First-principles data

Calculations on amorphous Sn64In17Si10W9 oxide with r2SCAN+rVV10 (remark: a learned potential made the glass; this method failed its lab check; its conductivities tend to be low) yield a thermal conductivity (Allen-Feldman, 300 K) of 0.712 W m⁻¹ K⁻¹ and a thermal diffusivity coefficient at 300 K of 0.300 mm²/s. Calculations on amorphous As30Si24Te26Se20 with r2SCAN+rVV10 (remark: a learned potential made the glass; this method failed its lab check; its conductivities tend to be low) yield a thermal conductivity (Allen-Feldman, 300 K) of 0.130 W m⁻¹ K⁻¹ and a thermal diffusivity coefficient at 300 K of 0.105 mm²/s. With r2SCAN+rVV10, we obtain for 96.9SiO2–3.1P2O5 glass (mol%) (remark: a learned potential made the glass; this method failed its lab check; its conductivities tend to be low) a thermal conductivity (Allen-Feldman, 300 K) of 0.896 W m⁻¹ K⁻¹ and a thermal diffusivity coefficient at 300 K of 0.546 mm²/s. Calculations on Ge49S51 glass with r2SCAN+rVV10 (remark: a learned potential made the glass; this method failed its lab check; its conductivities tend to be low) yield a thermal conductivity (Allen-Feldman, 300 K) of 0.271 W m⁻¹ K⁻¹ and a thermal diffusivity coefficient at 300 K of 0.169 mm²/s.